We ran HSE on triclinic HgTeO$_{3}$ [P-1] and found that its computed bandgap is 3.56 eV. We ran HSE on tetragonal Ag$_{2}$AlBO$_{4}$ [I-4] and found that its computed bandgap is 2.48 eV. We ran r²SCAN+U on CaLaFeTaO6 [Pc] and found that its crystallographic density D$_{x}$ is 6.75 g/cm³ and its signed distance to the hull of all other phases (positive above) is -3 meV per atom. When triclinic Mn$_{5}$Ti(PO$_{4}$)$_{6}$ [P1] is calculated with r²SCAN+U, the mean atomic volume is 12.2 Å³ per atom. When tetragonal Sc$_{2}$Fe [I4/mcm] (spin-paired calculation) is calculated with r²SCAN, the mean atomic volume is 18.4 Å³ per atom. When CdZnTe2 [I-42d] is calculated with HSE, the computed bandgap is 1.88 eV. We ran r²SCAN on K2SiN2 [I-42d] and found that its mean atomic volume is 13.6 Å³ per atom. When tetragonal TaAu$_{4}$ [I4/m] is calculated with r²SCAN, the crystallographic density D$_{x}$ is 18.60 g/cm³, the signed distance to the hull of all other phases (positive above) is 85 meV per atom, the E$_{coh}$ per atom is 4.31 eV per atom and the DOS(E$_{F}$) is 0.65 per eV per atom.